Calculations on the C–vacancy pair (C_Ge–V_Ge) in diamond-cubic Ge (Fd-3m) (lowest formation energy configuration for each q) with DD-r²SCAN (remark: the spin is unsure) yield a ΔV_rel (q = -1, EF = EV) of -30.7 Å^3, a relaxation volume of the defect with charge -1, electron chemical potential at the CBM of -38.5 Å^3, a dE_f/dε_∥ ((001) biaxial strain, tension positive, charge state -1, EF = E_VBM) of 184 meV/%, a strain derivative of the defect formation energy for uniaxial stress along [110] (tensile strain positive), charge state -1, EF at the VBM, minimum over defect orientations of 42 meV/% and a maximum strain derivative of the defect formation energy over orientations, uniaxial tension along [110], charge state -1, Fermi level at the VBM of 139 meV/%.
Calculations on a surface O atom (bonded to H and Zn, and to In of the adsorbate; donating an H bond to O; 0.6 Å above the adsorbate-free surface's top heavy atom) beside the adsorbed product of the step O-H* + InMe2(dmp) → O-InMe(dmp)* + CH4 (dmp = 3-dimethylaminopropyl) on hydroxylated wz-ZnO(0001) (5.6 μ-OH nm⁻²) (surface concentration Γ = 0.92 nm⁻²) with PBEsol ΔSCF on r²SCAN+rVV10 geometries (remark: its lab check passed, but had no case like this; the slab has an unscreened polarization field; the slab's own field lowers the top's lines by roughly 0.2 eV against the substrate's; the product may have lower forms) yield an O 1s BE (vs. E_vac of the adsorbate-free surface, one-point calibration to experiment) of 534.18 eV and a XPS chemical shift of O 1s from the substrate component of 0.65 eV.
With PBEsol ΔSCF on r²SCAN+rVV10 geometries, we obtain for a Cl atom (in Cl3H5HfN3Ti; bonded to Ti; accepting 2 H bonds from N) of the adsorbed product of the step Hf-N-H* + TiCl4 → Hf-N-TiCl3* + HCl (earlier: HfCl4 binds at N-H and loses Cl as HCl, then NH3 replaces the grafted group's Cl with NH2, releasing HCl (three times)) on NH2- and NH-covered beta-phase Si3N4(0001) (6.0 and 6.0 per nm², respectively) (surface concentration Γ = 0.67 nm⁻²) (remark: not checked against measurements; the product may have lower forms) a Cl 2p3/2 BE shift (reference: Cl attached to Ti in TiCl4 vapor) of -4.67 eV.
With DFT-PBEsol, we obtain for tetragonal (P42/nmc) HfO2 with Y on 6.25% of the cation sites and compensating vacancies on 1.56% of the O sites (clamped to the polar phase's (111) plane at -3% biaxial strain, in its own lowest orientation, one quasi-random Hf30Y2O63 cell) (remark: the same calculation in r2SCAN+rVV10 missed its lab check; the tetragonal cell is distorted, and is tetragonal only on average) an energy above the polar Pca2_1 film of -30.0 meV per formula unit.